First-principles data

## BaSrTiNbO6 (space group Pmmm)
r²SCAN results
remark: doubtful: it includes the strain energy of another functional's geometry
E<sub>mix</sub> (ref. Sr<sub>2</sub>TiNbO<sub>6</sub> and Ba<sub>2</sub>TiNbO<sub>6</sub>, both P4/mmm): 3.325 meV atom⁻¹